Computed values

At the r²SCAN+rVV10 level, an N atom (bonded to 2 H and C, and to Al of the surface; donating 2 H bonds to O) of intact adsorbed aniline on OH-terminated α-Al₂O₃(11̄02) with terminal and bridging OH densities of 4.1 and 4.1 nm⁻², respectively (coverage 0.82 per nm²) shows a r(N-H) of 1.03 Å, a r(N-C) of 1.43 Å, a N–Al bond length to the surface of 2.03 Å, a d_min(H···O) as H-bond donor of 1.81 Å and a z coordinate relative to the highest non-hydrogen atom of the slab without adsorbate of 0.3 Å. At the r²SCAN+rVV10 level, a surface N atom (bonded to H and 3 Ta, and to Ta of the adsorbate; 0.1 Å above the adsorbate-free surface's top heavy atom; one of 2 alike) beside the adsorbed product of the step N-TaCl4* + H → N-TaCl3* + HCl (earlier: TaCl5 binds at N-H and loses Cl as HCl) on θ-TaN(0001), with a full layer of NH in the places of the next N (coverage 1.12 per nm²) (remark: an idealized termination; the program warned about the relaxation's electronic state; the product may have lower forms) shows a r(N-H) of 1.03 Å, a shortest N-Ta bond distance of 2.15 Å, a longest N–Ta bond of 2.21 Å and a N(surface)-Ta(adsorbate) bond distance of 2.13 Å.